Calculated properties

## silicon nitride (Si3N4), lattice N atom given an initial recoil energy, β-Si3N4 structure, on a threefold axis, 3-fold coordinated by Si, 182-atom supercell at 0 K, PKA direction [-0.96 1 -0.04 0.97], 15° from the nearest bond direction, impact parameter 0.5 Å with the Si atom 1.7 Å ahead, single trajectory at a PKA energy of 42.8 eV
r2SCAN molecular dynamics results
recoil atom kinetic energy after 26.39 fs: 1.26 eV
recoil atom kinetic energy after 38.66 fs: 0.91 eV
recoil atom kinetic energy after 58.76 fs: 0.84 eV
recoil atom kinetic energy after 89.06 fs: 0.35 eV
recoil atom kinetic energy after 130.44 fs: 0.10 eV
recoil atom kinetic energy after 195.22 fs: 0.09 eV

## Ta at the Σ5 (310)[001] symmetric tilt grain boundary in bcc W, substituting for W, 6.3 solute atoms per nm²
PBEsol + SOC + Landauer transport results
remark: the same calculation in r2SCAN missed its lab check on pure metals' clean boundaries; may not be converged
additional specific resistance due to the solute: 0.33 fΩ m²
RA product: 1.57 fΩ m²
average probability of electron reflection: 55.8 %
Landauer–Büttiker conductance per unit area: 0.3562 ×10¹⁵ S/m²